## PtTiSTe$_{3}$ (Pm, monoclinic)
r2SCAN+rVV10 results
remark: doubtful
DOS near E$_{F}$ (about ±0.2 eV): 0.173 states/eV per atom

## niobium vanadium nitride (Nb$_{3}$V$_{2}$N$_{5}$) (Amm2, orthorhombic)
PBE results
DOS near E$_{F}$ (about ±0.2 eV): 0.153 states/eV per atom

## RuIr intermetallic (P$\bar{6}$m2, hexagonal), (11$\bar{2}$0)-oriented surface, 9.5 Å thick film
PBEsol results
DOS near E$_{F}$ (about ±0.2 eV): 1.375 states/eV per atom

## Ti2NbN3 (I4/mmm), (110) surface, 8.6 Å film
PBE results
DOS near E$_{F}$ (about ±0.2 eV): 0.486 states/eV per atom

## PdCrSb2, (10-10) film, about 7 Å thick, with Si for the outermost Sb
PBE results
DOS near E$_{F}$ (about ±0.2 eV): 0.619 states/eV per atom
spin polarisation of the electronic states near the Fermi level: -1.94 %
maximum site-projected spin moment: 3.072 Bohr magnetons

## CoNiAl2 (P4/mmm), (110) surface, 11.9 Å film
r²SCAN results
DOS near E$_{F}$ (about ±0.2 eV): 0.539 states/eV per atom

## cerium nickel arsenide (CeNi$_{2}$As$_{2}$) (I4/mmm, tetragonal)
PBE results
remark: doubtful
DOS near E$_{F}$ (about ±0.2 eV): 0.371 states/eV per atom
spin polarisation of the electronic states near the Fermi level: -4.70 %

## FeB-type TiSi (Pnma, orthorhombic)
r²SCAN results
DOS near E$_{F}$ (about ±0.2 eV): 0.278 states/eV per atom